DFT results

compound & symmetry & case & method & remark & result \\
\hline
tetragonal zirconium cobalt nickel germanide (Zr2CoNiGe2) & No. 115 & - & AM05 & - & density of states within about 0.4 eV of the Fermi energy 0.725 states/eV per atom; spin polarization P close to the Fermi level -2.55 %; maximum site-projected spin moment 0.301 μB \\
tetragonal intermetallic VPd2Au2 & No. 139 & neutral vacant palladium site, 25-atom cell & r²SCAN & - & density of states within about 0.4 eV of the Fermi energy 0.731 states/eV per atom \\
cubic perovskite CsEuF3 & - & substitutional lanthanum on the europium site, 1 in 8 & HSE06 & doubtful: it includes the strain energy of another functional's geometry & substitution energy E_sub 1.31 eV \\
orthorhombic mercury zinc sulfide (Hg2ZnS3) & No. 36 & - & SevenNet-l3i5 (machine-learned potential) & - & K_0 54 GPa \\
monoclinic iron nickel boride (FeNi3B2) & No. 5 & substitutional zinc on the nickel site (next to 4 B, 4 Fe and 7 Ni), 16.7% Zn & GGA-PBEsol & - & unit-cell parameter a 6.512 Å; cell parameter along the b axis 5.001 Å; unit-cell edge length c 6.552 Å; average of the 15 shortest interatomic distances from the doping site 2.487 Å; per-atom volume change ΔV/V_0 2.361 % \\
trigonal beryllium mercury zinc telluride (Be3HgZn2Te6) & No. 156 & - & r²SCAN+D4 & - & theoretical largest E_g near the Fermi energy 1.121 eV; theoretical gap between the highest occupied and lowest unoccupied levels 1.121 eV \\
tetragonal intermetallic Ti4RhPd & No. 123 & - & vdW-DF2 & - & density of states within about 0.4 eV of the Fermi energy 0.762 states/eV per atom \\
BaVS3 & C2221 & (110) surface, 22.9 Å film & HSE06 & doubtful: the result may have an error that comes from the set-up or the analysis & ionization potential (IP) 4.46 eV \\